Computed values

With HISS, we obtain for a Si dangling bond (backed by one Ge, one O and one Si) near the interface of HfO2/SiO2 on Si0.5Ge0.5(001) strained to Si (0.7 Å into the Si0.5Ge0.5 from interface 1, the upper (001) face of Si0.5Ge0.5 against SiO2, total charge 0, reaction: Si-H → H in one of that atom's back bonds) (remark: one path at one site in one model; the end is hardly a minimum; the same calculation in HSE06 missed its lab check) a reverse barrier of 0.06 eV and a reaction energy (final less initial state) of 2.36 eV.

With transition-state theory with Eckart tunneling on ωB97M-V//ωB97X-D3(BJ), we obtain for the gas-phase protonolysis SiH(CH3)2(N(CH3)2) + H2 → SiH2(CH3)(N(CH3)2) + CH4 (remark: this method missed its lab check on rates) a log10 of the rate constant in cm³ molecule⁻¹ s⁻¹ (100 °C, high-pressure limit) of -50.2, a log10 of the rate constant in cm³ molecule⁻¹ s⁻¹ (200 °C, high-pressure limit) of -42.4, a log10 of the rate constant in cm³ molecule⁻¹ s⁻¹ (300 °C, high-pressure limit) of -37.3 and a log10 of the rate constant in cm³ molecule⁻¹ s⁻¹ (400 °C, high-pressure limit) of -33.7.

Calculations on an O atom (of a hydroxyl; neighbours Ga at 1.94 Å (which has 5 O), Ga at 2.03 Å (6 O), Zn at 2.10 Å (4 O); H at 0.973 Å; 0.97 Å from the defect) at interstitial H (charge +1; as a hydroxyl; nearest metals Ga at 2.5 Å, Zn at 2.6 Å, Zn at 2.7 Å, Ga at 2.8 Å and Zn at 3.0 Å) in a-Ga-Zn-O (cation ratio Ga:Zn = 1:2) (broadening of 1 eV, energy axis shifted so the ZnO peak matches experiment) with r2SCAN with half a core hole (remark: such values missed their lab check; a learned potential made the glass; includes a lasting rearrangement of the glass) yield an onset of the O K-edge absorption (where the cross-section reaches 0.25 Mb) of 534.48 eV, a centroid of the O K-edge absorption (over 528 to 548 eV) of 540.72 eV, a peak energy of the O K-edge absorption (1st of 3 peaks) of 536.9 eV, a peak energy of the O K-edge absorption (2nd of 3 peaks) of 541.2 eV and a peak energy of the O K-edge absorption (3rd of 3 peaks) of 543.6 eV.

With HSE06, we obtain for the point defect Ca(Si) in 4H-SiC (4H polytype, charge +1, spin 3/2, on the quasi-cubic site of Si, about Cs symmetry, nucleus: C with 3 Si at 1.83 to 1.85 Å and 1 Ca at 2.24 Å, 3.65 Å from the atom with the most spin, mean of 2 alike) (remark: a state with opposed spins is lower; the ground state is unsure) a principal ¹³C hyperfine value (smallest in size) of -0.70 MHz, a principal ¹³C hyperfine value (middle in size) of -0.74 MHz, a principal ¹³C hyperfine value (largest in size) of 40.9 MHz and a core-polarization part of the isotropic ¹³C hyperfine coupling of -16.0 MHz.

Calculations on C substituting for O, with H added, near the a-HfO2/a-InGaZn4O7 interface (in the amorphous HfO2, 0.2 Å away from interface 1) with HSE06 (remark: one site in one model; includes a wider rearrangement of the stack; the passivant doesn't stay bonded at the defect; not checked against measurements) yield a binding energy (positive if bound) relative to a free H atom (charge +4 before and after) of 1.07 eV, a binding energy (positive if bound) relative to a free H atom (charge +3 before and after) of 2.68 eV, a binding energy (positive if bound) relative to a free H atom (charge +2 before and after) of 2.00 eV, a binding energy (positive if bound) relative to a free H atom (charge +1 before and after) of 3.10 eV and a binding energy (positive if bound) relative to a free H atom (Fermi level at the CBM of amorphous InGaZn4O7) of 2.48 eV.

Calculations on an O atom (bonded to 4 In at 2.10 to 2.40 Å) in amorphous In-Zn oxide (In:Zn = 5:1) (defect-free, quenched sample 3) with LAK on r2SCAN geometries (remark: such values missed their lab check; a learned potential made the glass) yield a quadrupole coupling C_Q of ¹⁷O of -2.31 MHz.

Calculations on a Ga atom (bonded to 5 O; 2.67 Å from the defect) at interstitial H (charge -1; as a hydroxyl; nearest metals Ga at 2.4 Å, In at 2.6 Å, Ga at 2.7 Å, Ga at 2.8 Å and Ga at 3.1 Å) in a-In-Ga-O (cation ratio In:Ga = 1:2) with r2SCAN (remark: not checked against measurements; a learned potential made the glass; metals trap two of the electrons, and in HSE06 such forms are almost never as stable as charge +1; includes a lasting rearrangement of the glass; without the cell's charged background, about 0.2 eV higher per unit of positive charge; with the core hole its sign may differ) yield an initial-state Ga 1s binding-energy shift (relative to its element's mean in the defect-free film) of -0.36 eV and an initial-state Ga 1s binding-energy shift (relative to the same atom without the defect) of -0.04 eV.

With r2SCAN+rVV10 on r2SCAN geometries, we obtain for an Au atom inserted into amorphous Si2N2O (averaged over the lowest-energy site in each cell) (remark: not checked against measurements; a learned potential made the glass) a transition level above valence band (+1/-1) of 1.33 eV.